Simulation summary

formula; system; method; remark; core-level Y 3d binding-energy shift (relative to Y on Al's site at charge 0) [eV]
w-aluminum nitride; Si_Al–Y_Al, charge +1, atom: Y with 5 N at 2.15 to 2.88 Å, part of the defect; PBEsol ΔSCF on r²SCAN geometries; such values missed their lab check, which had only other elements; 0.58